Simulation summary

| formula | symmetry | functional | result |
|---|---|---|---|
| monoclinic SnPbGe2 | Cc, monoclinic | r²SCAN | volumetric mass density 6.478 g/cm^3; average nearest-neighbor distance ⟨dNN⟩ 2.673 Å; lattice parameter along the a axis 8.787 Å; b-axis lattice constant 15.21 Å; c-axis length 8.457 Å; cell angle beta (conventional cell) 121.2 deg |
| tetragonal TaAg | P4/nmm, tetragonal | r²SCAN | volumetric mass density 13.57 g/cm^3; average nearest-neighbor distance ⟨dNN⟩ 2.792 Å; lattice parameter along the a axis 3.400 Å; c-axis length 6.114 Å; mean bond length between the Ag site and its 14 nearest neighbours 3.039 Å |
| tetragonal Zr3Rh2Pt | P4/mmm, tetragonal | r²SCAN | volumetric mass density 10.37 g/cm^3; average nearest-neighbor distance ⟨dNN⟩ 2.850 Å; lattice parameter along the a axis 3.274 Å; c-axis length 10.07 Å; mean bond length between the Zr site and its 8 nearest neighbours 2.860 Å |
| monoclinic TlAlPAs | Cm, monoclinic | r²SCAN | volumetric mass density 5.619 g/cm^3; average nearest-neighbor distance ⟨dNN⟩ 2.449 Å; lattice parameter along the a axis 13.69 Å; b-axis lattice constant 4.128 Å; c-axis length 7.160 Å; cell angle beta (conventional cell) 99.87 deg |
| trigonal In3B3As4Sb2 | P3m1, trigonal | r²SCAN | volumetric mass density 5.642 g/cm^3; average nearest-neighbor distance ⟨dNN⟩ 2.350 Å; lattice parameter along the a axis 3.944 Å; c-axis length 20.11 Å; mean bond length between the In site and its 4 nearest neighbours 2.603 Å |
| orthorhombic Tl2Pd3Se4 | Fmmm, orthorhombic | GGA-PBEsol | volumetric mass density 8.371 g/cm^3; average nearest-neighbor distance ⟨dNN⟩ 2.629 Å; lattice parameter along the a axis 6.126 Å; b-axis lattice constant 11.29 Å; mean bond length between the Pd site and its 4 nearest neighbours 2.461 Å |
| orthorhombic Ca2Zn4AlGa3 | C222, orthorhombic | GGA-PBEsol | volumetric mass density 5.200 g/cm^3; average nearest-neighbor distance ⟨dNN⟩ 2.622 Å; b-axis lattice constant 11.19 Å; mean bond length between the Ga site and its 8 nearest neighbours 2.723 Å |
| Sc8Mn3SnN2 | Amm2 | r²SCAN | volumetric mass density 3.995 g/cm^3; average nearest-neighbor distance ⟨dNN⟩ 2.435 Å; lattice parameter along the a axis 6.108 Å; b-axis lattice constant 6.106 Å; c-axis length 14.96 Å; mean bond length between the Mn site and its 9 nearest neighbours 3.060 Å |
| orthorhombic Pt4NiAl2Ge3 | Amm2, orthorhombic | GGA-PBEsol | volumetric mass density 12.68 g/cm^3; average nearest-neighbor distance ⟨dNN⟩ 2.568 Å; lattice parameter along the a axis 3.114 Å; b-axis lattice constant 4.363 Å; c-axis length 21.41 Å; mean bond length between the Ge site and its 12 nearest neighbours 2.796 Å |
| triclinic C10H8Br2F2Sb2Pd | P-1, triclinic | rVV10 | volumetric mass density 3.381 g/cm^3; average nearest-neighbor distance ⟨dNN⟩ 1.374 Å; lattice parameter along the a axis 3.909 Å; b-axis lattice constant 8.808 Å; c-axis length 9.819 Å; mean bond length between the Pd site and its 2 nearest neighbours 2.025 Å |
| tetragonal BaSr2MgBi2O | I4mm, tetragonal | HSE | volumetric mass density 5.654 g/cm^3; average nearest-neighbor distance ⟨dNN⟩ 2.739 Å; lattice parameter along the a axis 4.922 Å; c-axis length 18.69 Å; average distance from the Bi site to its first coordination shell 3.640 Å |
| tetragonal Pt2Ag3 | I4/mmm, tetragonal | GGA-PBEsol | volumetric mass density 14.96 g/cm^3; average nearest-neighbor distance ⟨dNN⟩ 2.781 Å; lattice parameter along the a axis 2.781 Å; c-axis length 20.48 Å; mean bond length between the Ag site and its 12 nearest neighbours 2.824 Å |